First-principles data

When a neutral Co-on-Cu antisite in Cu2CoSnS4 [I-42m] (32-atom cell, from the pure elements) is calculated with r2SCAN (remark: doubtful: it includes the strain energy of another functional's geometry), the energy of formation is 0.6 eV.
When a neutral N vacancy (next to 6 Ti) in ZrTi2N3 [P-3m1] (24-atom cell, from the pure elements) is calculated with PBE, the energy of formation is 2.6 eV.
We ran r2SCAN on Al5GaSb6 [Cm] and found that its a-axis lattice constant is 7.563 Å, its lattice constant b is 13.10 Å, its c-axis lattice parameter is 7.563 Å and its ∠(a, c) of the conventional cell is 109.5 degrees.
We ran PET-OMat-S (machine-learned potential) on the neutral point defect V_Se (site 2 of 2) in Sn2S2TeSe [No. 156] (36-atom simulation cell, with respect to the elemental phases) (remark: doubtful: it includes the strain energy of another functional's geometry) and found that its energy of formation is 0.9 eV.
When the neutral point defect V_Si (next to 4 Ge) in Ge7Si5 [No. 1] (supercell size: 36 atoms, chemical potential limit: Ge-rich) is calculated with SevenNet-0 (machine-learned potential), the energy of formation is 1.3 eV.
We ran r2SCAN on chalcopyrite silver indium selenide and found that its a-axis lattice constant is 6.155 Å and its c-axis lattice parameter is 11.86 Å. Experiment gives it a = 6.102, c = 11.69 Å (chalcopyrite, 298 K).
When a 2H-aluminum phosphide(11-20) slab (film thickness 11.6 Å) is calculated with rSCAN, the E_vac − E_CBM is 4.0 eV.
We ran PBEsol on full-Heusler LiPd2Ge and found that its density of electronic states g(E) within roughly 0.4 eV on either side of the Fermi level is 0.441 states/eV per atom.
We ran PBEsol on a chalcopyrite zinc germanium phosphide(110) slab [No. 122] (film thickness 3.9 Å) and found that its E_vac − E_CBM is 4.4 eV. In the lab, ZnGeP2 (I-42d) shows an electron affinity of 3.5 eV.
We ran HSE06@PBE on a free-standing 2D crystal of MoSSe [No. 12] (1-layer) and found that its calculated smallest valence-to-conduction band gap at the same k-point is 2.251 eV.
When a Sn2GeSeTe2(11-20) slab [No. 156] (film thickness 8.7 Å) is calculated with HSEsol, the calculated smallest valence-to-conduction band gap at the same k-point is 1.154 eV.
We ran SCAN on the (110) face of SrB6 (strontium hexaboride) [No. 221] (film thickness 14.8 Å) and found that its work function φ is 4.9 eV. In the lab, SrB6 (Pm-3m) shows a work function of 2.67 eV (Richardson constant 0.14 A/cm2K2).